{"formula": "amorphous multicomponent oxide with In, Ga and Zn cations in a mole ratio of 5:1:3", "case": "In atom (neighbours O at 2.06, 2.09, 2.15 and 2.19 Å; H at 1.84 Å; nearest metal Zn at 3.15 Å; 1.84 Å from the defect) at an O vacancy holding two H (charge 0; as two H on metals; the missing O was bonded to 2 In and 2 Zn; nearest metals In at 2.1 Å, Zn at 2.3 Å, In at 2.4 Å, Zn at 2.6 Å and Zn at 3.7 Å)", "xc": "r²SCAN", "remark": "not checked against measurements; a learned potential made the glass; with the core hole its sign may differ", "initial-state contribution to the In 1s binding energy shift from the average over In atoms in the defect-free film [eV]": 0.09, "initial-state ΔBE(In 1s) vs. the same atom without the defect [eV]": 0.41}
{"formula": "amorphous In-Ga oxide (In:Ga = 2:1)", "case": "In atom (bonded to 6 O; 3.77 Å from the defect) at an O vacancy (charge +2; the missing O was bonded to 1 In and 2 Ga; nearest metals Ga at 2.1 Å, Ga at 2.2 Å, In at 2.3 Å, Ga at 3.2 Å and In at 3.5 Å)", "xc": "r²SCAN", "remark": "not checked against measurements; a learned potential made the glass; without the cell's charged background, about 0.2 eV higher per unit of positive charge; with the core hole its sign may differ", "initial-state contribution to the In 1s binding energy shift from the average over In atoms in the defect-free film [eV]": 0.07, "initial-state ΔBE(In 1s) vs. the same atom without the defect [eV]": 0.36}
{"formula": "a-In2O3", "case": "In atom (bonded to 5 O; 3.37 Å from the defect) at an O vacancy (charge +2; the missing O was bonded to 3 In; nearest metals In at 2.3 Å, In at 2.4 Å, In at 3.3 Å, In at 3.4 Å and In at 4.0 Å)", "xc": "r²SCAN", "remark": "not checked against measurements; a learned potential made the glass; includes a lasting rearrangement of the glass; without the cell's charged background, about 0.2 eV higher per unit of positive charge; with the core hole its sign may differ", "initial-state contribution to the In 1s binding energy shift from the average over In atoms in the defect-free film [eV]": 0.01, "initial-state ΔBE(In 1s) vs. the same atom without the defect [eV]": -0.11}
{"formula": "amorphous In-Ga mixed oxide with a molar In-to-Ga ratio of 1:2", "case": "In atom (bonded to 5 O; 3.99 Å from the defect) at interstitial H (charge -1; as a hydroxyl; nearest metals Ga at 2.4 Å, Ga at 2.5 Å, Ga at 2.5 Å, In at 2.9 Å and Ga at 3.2 Å)", "xc": "r²SCAN", "remark": "not checked against measurements; a learned potential made the glass; metals trap two of the electrons, and in HSE06 such forms are almost never as stable as charge +1; without the cell's charged background, about 0.2 eV higher per unit of positive charge; with the core hole its sign may differ", "initial-state contribution to the In 1s binding energy shift from the average over In atoms in the defect-free film [eV]": 0.20, "initial-state ΔBE(In 1s) vs. the same atom without the defect [eV]": -0.02}
{"formula": "amorphous multicomponent oxide with In, Ga and Zn cations in a mole ratio of 3:1:1", "case": "In atom (bonded to 6 O; 3.33 Å from the defect) at an O vacancy with one H 2.9 Å away (charge -1; as H on metal; the missing O was bonded to 2 In, 1 Ga and 1 Zn; the metals nearest to the vacant site are Ga at 1.4 Å, In at 2.0 Å, In at 2.2 Å, Zn at 2.4 Å and Ga at 3.2 Å)", "xc": "r²SCAN", "remark": "not checked against measurements; a learned potential made the glass; the structure isn't a minimum in HSE06; it may ionize in a larger cell; metals trap two of the electrons, and in HSE06 such forms are almost never as stable as charge +1; without the cell's charged background, about 0.2 eV higher per unit of positive charge; with the core hole its sign may differ", "initial-state contribution to the In 1s binding energy shift from the average over In atoms in the defect-free film [eV]": 0.40, "initial-state ΔBE(In 1s) vs. the same atom without the defect [eV]": -0.05}
{"formula": "amorphous In-Ga mixed oxide with a molar In-to-Ga ratio of 1:5", "case": "In atom (bonded to 5 O; to 6 O without the defect; 3.74 Å from the defect) at interstitial H (charge -1; as H on metal; nearest metals Ga at 1.6 Å, Ga at 2.3 Å, Ga at 2.4 Å, Ga at 2.8 Å and Ga at 3.0 Å)", "xc": "r²SCAN", "remark": "not checked against measurements; a learned potential made the glass; usually not the lowest form at this charge; without the cell's charged background, about 0.2 eV higher per unit of positive charge; with the core hole its sign may differ", "initial-state contribution to the In 1s binding energy shift from the average over In atoms in the defect-free film [eV]": -0.40, "initial-state ΔBE(In 1s) vs. the same atom without the defect [eV]": -0.47}
{"formula": "amorphous In-Zn mixed oxide with a molar In-to-Zn ratio of 2:1", "case": "In atom (neighbours O at 2.10, 2.10 and 2.12 Å; H at 1.87 and 1.89 Å; nearest metal In at 3.15 Å; 1.7 Å from the defect) at an O vacancy holding two H (charge 0; as two H on metals; the missing O was bonded to 4 In; nearest metals In at 1.7 Å, In at 2.4 Å, In at 2.4 Å, In at 2.8 Å and Zn at 3.7 Å)", "xc": "r²SCAN", "remark": "not checked against measurements; a learned potential made the glass; includes a lasting rearrangement of the glass; with the core hole its sign may differ", "initial-state contribution to the In 1s binding energy shift from the average over In atoms in the defect-free film [eV]": 0.51, "initial-state ΔBE(In 1s) vs. the same atom without the defect [eV]": 0.75}
{"formula": "amorphous In-Ga mixed oxide with a molar In-to-Ga ratio of 1:1", "case": "In atom (bonded to 5 O; to 6 O without the defect; 2.62 Å from the defect) at an O vacancy holding one H (charge -1; as H on metal; the missing O was bonded to 3 In and 1 Ga; nearest metals Ga at 1.9 Å, In at 2.4 Å, In at 2.6 Å, In at 2.7 Å and In at 3.1 Å)", "xc": "r²SCAN", "remark": "not checked against measurements; a learned potential made the glass; it may ionize in a larger cell; metals trap two of the electrons, and in HSE06 such forms are almost never as stable as charge +1; includes a lasting rearrangement of the glass; without the cell's charged background, about 0.2 eV higher per unit of positive charge; with the core hole its sign may differ", "initial-state contribution to the In 1s binding energy shift from the average over In atoms in the defect-free film [eV]": -0.17, "initial-state ΔBE(In 1s) vs. the same atom without the defect [eV]": -0.19}
{"formula": "amorphous multicomponent oxide with In, Ga and Zn cations in a mole ratio of 2:1:2", "case": "In atom (bonded to 4 O; to 6 O without the defect; 2.84 Å from the defect) at an O vacancy holding one H (charge -1; as H on metal; the missing O was bonded to 2 In and 1 Ga; nearest metals Ga at 1.6 Å, In at 1.6 Å, In at 2.8 Å, Ga at 3.2 Å and Zn at 3.5 Å)", "xc": "r²SCAN", "remark": "not checked against measurements; a learned potential made the glass; it may ionize in a larger cell; metals trap two of the electrons, and in HSE06 such forms are almost never as stable as charge +1; without the cell's charged background, about 0.2 eV higher per unit of positive charge; with the core hole its sign may differ", "initial-state contribution to the In 1s binding energy shift from the average over In atoms in the defect-free film [eV]": 0.07, "initial-state ΔBE(In 1s) vs. the same atom without the defect [eV]": 0.43}
{"formula": "amorphous multicomponent oxide with In, Ga and Zn cations in a mole ratio of 2:1:3", "case": "In atom (bonded to 6 O; to 5 O without the defect; 3.64 Å from the defect) at interstitial H (charge -1; as a hydroxyl; nearest metals Zn at 2.5 Å, Ga at 2.7 Å, Zn at 2.7 Å, In at 2.9 Å and In at 2.9 Å)", "xc": "r²SCAN", "remark": "not checked against measurements; a learned potential made the glass; it may ionize in a larger cell; metals trap two of the electrons, and in HSE06 such forms are almost never as stable as charge +1; includes a lasting rearrangement of the glass; without the cell's charged background, about 0.2 eV higher per unit of positive charge; with the core hole its sign may differ", "initial-state contribution to the In 1s binding energy shift from the average over In atoms in the defect-free film [eV]": -0.37, "initial-state ΔBE(In 1s) vs. the same atom without the defect [eV]": -0.34}
{"formula": "amorphous In-Ga mixed oxide with a molar In-to-Ga ratio of 3:1", "case": "In atom (bonded to 6 O; 3.09 Å from the defect) at interstitial H (charge -1; as H on metal; nearest metals In at 1.8 Å, In at 1.9 Å, In at 3.0 Å, In at 3.1 Å and In at 3.1 Å)", "xc": "r²SCAN", "remark": "not checked against measurements; a learned potential made the glass; usually not the lowest form at this charge; without the cell's charged background, about 0.2 eV higher per unit of positive charge; with the core hole its sign may differ", "initial-state contribution to the In 1s binding energy shift from the average over In atoms in the defect-free film [eV]": -0.03, "initial-state ΔBE(In 1s) vs. the same atom without the defect [eV]": 0.01}
{"formula": "amorphous In-Ga-Zn oxide (In:Ga:Zn = 3:2:1)", "case": "In atom (bonded to 6 O; 3.89 Å from the defect) at an O vacancy (charge +2; the missing O was bonded to 1 Ga and 3 Zn; nearest metals Zn at 2.4 Å, Zn at 2.5 Å, Zn at 2.6 Å, Ga at 2.7 Å and In at 3.1 Å)", "xc": "r²SCAN", "remark": "not checked against measurements; a learned potential made the glass; without the cell's charged background, about 0.2 eV higher per unit of positive charge; with the core hole its sign may differ", "initial-state contribution to the In 1s binding energy shift from the average over In atoms in the defect-free film [eV]": 0.02, "initial-state ΔBE(In 1s) vs. the same atom without the defect [eV]": 0.00}
{"formula": "amorphous multicomponent oxide with In, Ga and Zn cations in a mole ratio of 2:3:1", "case": "In atom (bonded to 5 O; 2.40 Å from the defect) at an O vacancy (charge +2; the missing O was bonded to 2 In, 1 Ga and 1 Zn; nearest metals In at 2.0 Å, Zn at 2.0 Å, In at 2.4 Å, Ga at 2.6 Å and Ga at 3.6 Å)", "xc": "r²SCAN", "remark": "not checked against measurements; a learned potential made the glass; without the cell's charged background, about 0.2 eV higher per unit of positive charge; with the core hole its sign may differ", "initial-state contribution to the In 1s binding energy shift from the average over In atoms in the defect-free film [eV]": 0.08, "initial-state ΔBE(In 1s) vs. the same atom without the defect [eV]": 0.01}
{"formula": "amorphous multicomponent oxide with In, Ga and Zn cations in a mole ratio of 1:1:2", "case": "In atom (with a share of the trapped electrons; neighbours O at 2.10, 2.19, 2.20 and 2.30 Å; nearest metal Zn at 2.87 Å; 1.86 Å from the defect) at an O vacancy (charge 0; the missing O was bonded to 1 In, 1 Ga and 2 Zn; nearest metals Zn at 1.8 Å, In at 1.9 Å, Zn at 1.9 Å, Ga at 2.5 Å and Zn at 3.4 Å)", "xc": "r²SCAN", "remark": "not checked against measurements; a learned potential made the glass; with the core hole its sign may differ", "initial-state contribution to the In 1s binding energy shift from the average over In atoms in the defect-free film [eV]": 0.55, "initial-state ΔBE(In 1s) vs. the same atom without the defect [eV]": 0.26}
{"formula": "InGaZnO4 (amorphous, quench rate = 3 K/ps)", "case": "In atom (bonded to 6 O; 3.58 Å from the defect) at an O vacancy holding one H (charge -1; as H on metal; the missing O was bonded to 2 Ga and 2 Zn; nearest metals Ga at 1.6 Å, Zn at 1.7 Å, Zn at 2.0 Å, Ga at 2.5 Å and Zn at 3.4 Å)", "xc": "r²SCAN", "remark": "not checked against measurements; a learned potential made the glass; it may ionize in a larger cell; metals trap two of the electrons, and in HSE06 such forms are almost never as stable as charge +1; without the cell's charged background, about 0.2 eV higher per unit of positive charge; with the core hole its sign may differ", "initial-state contribution to the In 1s binding energy shift from the average over In atoms in the defect-free film [eV]": -0.18, "initial-state ΔBE(In 1s) vs. the same atom without the defect [eV]": -0.06}
{"formula": "amorphous In-Zn mixed oxide with a molar In-to-Zn ratio of 1:3", "case": "In atom (bonded to 6 O; 2.66 Å from the defect) at an O vacancy holding one H (charge -1; as H on metal; the missing O was bonded to 1 In and 3 Zn; nearest metals Zn at 1.3 Å, In at 2.0 Å, Zn at 2.1 Å, Zn at 2.3 Å and Zn at 3.1 Å)", "xc": "r²SCAN", "remark": "not checked against measurements; a learned potential made the glass; it may ionize in a larger cell; metals trap two of the electrons, and in HSE06 such forms are almost never as stable as charge +1; without the cell's charged background, about 0.2 eV higher per unit of positive charge; with the core hole its sign may differ", "initial-state contribution to the In 1s binding energy shift from the average over In atoms in the defect-free film [eV]": 0.20, "initial-state ΔBE(In 1s) vs. the same atom without the defect [eV]": 0.11}
{"formula": "amorphous multicomponent oxide with In, Ga and Zn cations in a mole ratio of 10:1:1", "case": "In atom (neighbours O at 2.19, 2.23, 2.23, 2.29 and 2.42 Å; H at 1.78 Å; nearest metal Zn at 2.94 Å; 1.78 Å from the defect) at an O vacancy holding one H (charge -1; as H on metal; the missing O was bonded to 4 In; nearest metals In at 1.7 Å, In at 1.9 Å, In at 2.6 Å, In at 2.6 Å and In at 4.0 Å)", "xc": "r²SCAN", "remark": "not checked against measurements; a learned potential made the glass; it may ionize in a larger cell; metals trap two of the electrons, and in HSE06 such forms are almost never as stable as charge +1; without the cell's charged background, about 0.2 eV higher per unit of positive charge; with the core hole its sign may differ", "initial-state contribution to the In 1s binding energy shift from the average over In atoms in the defect-free film [eV]": 0.18, "initial-state ΔBE(In 1s) vs. the same atom without the defect [eV]": -0.57}
{"formula": "amorphous multicomponent oxide with In, Ga and Zn cations in a mole ratio of 2:1:1", "case": "In atom (bonded to 5 O; 3.90 Å from the defect) at an O vacancy with one H 2.1 Å away (charge -1; as H on metal; the missing O was bonded to 2 Ga and 1 Zn; the metals nearest to the vacant site are Ga at 1.6 Å, Zn at 1.9 Å, Ga at 1.9 Å, Ga at 2.7 Å and Zn at 3.4 Å)", "xc": "r²SCAN", "remark": "not checked against measurements; a learned potential made the glass; it may ionize in a larger cell; metals trap two of the electrons, and in HSE06 such forms are almost never as stable as charge +1; without the cell's charged background, about 0.2 eV higher per unit of positive charge; with the core hole its sign may differ", "initial-state contribution to the In 1s binding energy shift from the average over In atoms in the defect-free film [eV]": 0.15, "initial-state ΔBE(In 1s) vs. the same atom without the defect [eV]": 0.04}
{"formula": "amorphous In-Zn mixed oxide with a molar In-to-Zn ratio of 1:2", "case": "In atom (bonded to 5 O; to 6 O without the defect; 2.36 Å from the defect) at an O vacancy (charge +2; the missing O was bonded to 2 In and 2 Zn; nearest metals In at 2.4 Å, In at 2.4 Å, Zn at 2.5 Å, Zn at 2.5 Å and Zn at 2.8 Å)", "xc": "r²SCAN", "remark": "not checked against measurements; a learned potential made the glass; includes a lasting rearrangement of the glass; without the cell's charged background, about 0.2 eV higher per unit of positive charge; with the core hole its sign may differ", "initial-state contribution to the In 1s binding energy shift from the average over In atoms in the defect-free film [eV]": 0.16, "initial-state ΔBE(In 1s) vs. the same atom without the defect [eV]": 0.34}